Simulation summary

According to r²SCAN+rVV10, the band of the O-H stretch of hydrogen-bonded OH bonded to Hf and Si (the higher in wavenumber of 2 such; one mode per cell) at the reacting site after the step O-H* + HfCl4 → O-HfCl3* + HCl on α-quartz SiO2(10-10) slab with vicinal silanols at 7.6 per nm² (1.3 nm² surface cell) (remark: such values missed their lab check in r2SCAN+rVV10; the product may have lower forms; rough for a hydrogen-bonded group) has a ν_anh (Morse estimate) of 3383 cm⁻¹.
At the r²SCAN+rVV10 level, the band of the symmetric N-H stretch of weakly hydrogen-bonded NH2 bonded to Si (one mode per cell) at the reacting site after the step N-HfCl3* + N2H4 → N-HfCl2(NHNH2)* + HCl (earlier: HfCl4 binds at N-H and loses Cl as HCl) on (0001)-oriented β-Si3N4 with 6.0 NH2 and 6.0 NH surface species per nm² (1.5 nm² surface cell) (remark: such values missed their lab check in r2SCAN+rVV10; the product may have lower forms; rough for a hydrogen-bonded group) shows a ν_anh (Morse estimate) of 3364 cm⁻¹.